Computed values

Compound & Case & Functional & Remark & Result \\
\hline
polar o-phase (Pca21) ZrO2 (001) film with 6 layers of metal ions and vacuum on both sides & polar axis c, with 1 × (O added as a peroxide) on each face per 27 Å² cell, faces named by its polarization as cut & one-shot HSE06 on r2SCAN+rVV10 orbitals and geometries & not checked against measurements; the film left that phase as it relaxed, and what it became depends on the search & excess energy per surface area (mean of both faces, relative to the crystal and free O2 at 0 K) 1.502 J/m²; energy relative to the bulk monoclinic (P21/c) phase and free O2 at 0 K 479.4 meV per cation \\
freestanding Hf0.5Zr0.5O2 membrane with (100) faces and 3 cation layers, derived from the tetragonal P42/nmc polymorph & clean slab, Hf and Zr on alternating planes, indexed to a 3.6 × 3.6 × 5.2 Å bulk cell & r2SCAN+rVV10 & not checked against measurements; the film left that phase as it relaxed, and what it became depends on the search & excess energy per surface area (mean of both faces, relative to the crystal) 1.726 J/m²; energy relative to the bulk monoclinic (P21/c) phase 1426.9 meV per cation; magnitude of the difference between its faces' vacuum levels 0.10 eV \\
unsupported 3-cation-layer HfO2 (101) slab cleaved from the monoclinic P21/c phase & zero adsorbate coverage & LDA on r2SCAN+rVV10 geometries & not checked against measurements; the film left that phase as it relaxed, and what it became depends on the search & excess energy per surface area (mean of both faces, relative to the crystal) 1.774 J/m²; energy relative to the bulk monoclinic (P21/c) phase 1506.9 meV per cation; magnitude of the difference between its faces' vacuum levels 0.00 eV \\